## LaYTl$_{2}$S$_{4}$ (lanthanum yttrium thallium sulfide) [P2/m]
DFT-r2SCAN results
static relative permittivity: 24.8

## ScAgSe$_{2}$ (scandium silver selenide) [P$\bar{4}$2$_{1}$m]
DFT (LDA) results
ΔH$_{f}$: -1.09 eV per atom

## ZnInAlS$_{4}$ (zinc indium aluminum sulfide) [I$\bar{4}$], (100) in-plane biaxial strain of +3%
rev-vdW-DF2 results
energy relative to the unstrained structure: 6.719 meV atom⁻¹
mean in-plane normal stress in the tension-positive convention: 1.623 GPa

## intermetallic SrIn$_{5}$ [P6/mmm]
DFT-PBEsol results
ΔH$_{f}$: -0.26 eV per atom

## In2Te [Cmcm]
DFT-PBEsol results
remark: without LO-TO splitting
highest phonon wavenumber at q = 0 (without LO–TO splitting): 111 cm⁻¹

## hafnium disulfide (HfS$_{2}$) [Pnma]
DFT-HSE06 results
ρ: 7.590 g/cm^3
mean nearest-neighbour distance: 2.631 angstrom
cell parameter a: 6.770 angstrom
lattice parameter b: 3.861 angstrom
cell parameter along the c axis: 8.123 angstrom
avg. 1NN shell distance (S site): 2.647 angstrom
measured: HfS2 (hexagonal, P-3m1): density 6.03 g/cm³ (theoretical density)

## intermetallic PtNiAl$_{2}$ [Fm$\bar{3}$m]
SevenNet-0 (machine-learned potential) results
lowest zone-centre optic mode frequency (negative when imaginary): 10.86 cm⁻¹

## HgZn3S2Se2 [Cmm2]
r2SCAN-L results
calculated E$_{g}$: 1.03 eV

## intermetallic BaAu$_{2}$Al$_{3}$ [P6/mmm]
PET-OMAD-S (machine-learned potential) results
average volume per atom: 20.6 A^3/atom

## Ga$_{3}$In$_{3}$SeS$_{2}$Te$_{3}$ [P1]
r2SCAN+D3(BJ) results
calculated E$_{g}$: 0.85 eV

## B3PAsSb [P3m1], at 4 GPa
DFT-r2SCAN results
lowest zone-centre optic mode frequency (negative when imaginary): 107.4 cm⁻¹
average lattice thermal conductivity at 300 K: 219.5 W m⁻¹ K⁻¹
phonon thermal conductivity κ$_{ph}$ in the plane normal to c at 300 K: 268.7 W m⁻¹ K⁻¹
κ$_{L}$,c(300 K): 121.3 W m⁻¹ K⁻¹
average lattice thermal conductivity of the isotopically pure crystal at 300 K: 258.5 W m⁻¹ K⁻¹

## YCuNiGe$_{2}$ (yttrium copper nickel germanide) [I$\bar{4}$m2]
PET-OMat-S (machine-learned potential) results
average volume per atom: 16.5 A^3/atom

## ordered Zn$_{0.5}$Hg$_{0.5}$Se [P3m1]
DFT (LDA) results
ΔH$_{f}$: -0.41 eV per atom

## Rh3Mg2In [P-3m1]
DFT-PBEsol results
isotropic aggregate V$_{P}$: 5.353 km/s
polycrystalline transverse sound velocity: 2.944 km/s
Debye temperature Θ$_{D}$ from the average sound velocity: 394.6 K

## InGa3As3N [Pm], +3.6% uniaxial strain along [001]
PET-MAD-S 1.6 (machine-learned potential) results
energy relative to the unstrained structure: 9.376 meV atom⁻¹
tension-positive uniaxial stress: 4.016 GPa

## Zn$_{3}$BeS$_{2}$Se$_{2}$ [Cmm2]
AK13 results
one-third of the trace of the high-frequency dielectric tensor: 5.163
n$_{avg}$ (long-wavelength limit, mean over directions): 2.272

## Zn$_{5}$BeS$_{4}$Se$_{2}$ [P3m1]
DFT-PBEsol results
lowest zone-centre optic mode frequency (negative when imaginary): 39.98 cm⁻¹
one-third of the trace of the high-frequency dielectric tensor: 6.306
n$_{avg}$ (long-wavelength limit, mean over directions): 2.511
birefringence n$_{∥}$ − n$_{⊥}$ relative to the optic axis: 0.015

## ordered Al$_{1.5}$Ga$_{0.5}$YN$_{3}$ [P$\bar{6}$m2]
MACE-MPA-0 (machine-learned potential) results
elastic tensor component C$_{44}$: 102.8 GPa
Voigt-Reuss-Hill Poisson ratio ν$_{VRH}$: 0.309
isotropic aggregate V$_{P}$: 6.715 km/s
polycrystalline transverse sound velocity: 3.533 km/s
Debye temperature Θ$_{D}$ from the average sound velocity: 499.9 K

## NaIBr$_{2}$ [R$\bar{3}$m]
rSCAN results
calculated E$_{g}$: 1.38 eV

## ordered LiNbSe$_{1.5}$S$_{0.5}$ [P3m1], under uniaxial strain of +1.5% in the [11$\bar{2}$0] direction
DFT-HSE06 results
average volume per atom: 17.4 A^3/atom

## ordered Cd$_{0.8}$Zn$_{0.2}$S$_{0.2}$Te$_{0.8}$ [R3m]
DFT-PBEsol results
lowest zone-centre optic mode frequency (negative when imaginary): 21.58 cm⁻¹
average lattice thermal conductivity at 300 K: 3.631 W m⁻¹ K⁻¹
phonon thermal conductivity κ$_{ph}$ in the plane normal to c at 300 K: 3.790 W m⁻¹ K⁻¹
average lattice thermal conductivity of the isotopically pure crystal at 300 K: 3.682 W m⁻¹ K⁻¹

## AgSeO3 [P-1]
rVV10 results
average volume per atom: 16.6 A^3/atom

## Sc2ZnSnO6 [R3], +2% uniaxial strain along [0001]
DFT-r2SCAN results
remark: without LO-TO splitting
highest phonon wavenumber at q = 0 (without LO–TO splitting): 646 cm⁻¹

## intermetallic Mg$_{2}$Pd$_{2}$Al [Immm]
vdW-DF-C09 results
remark: doubtful: it includes the strain energy of another functional's geometry
ΔH$_{f}$: -0.61 eV per atom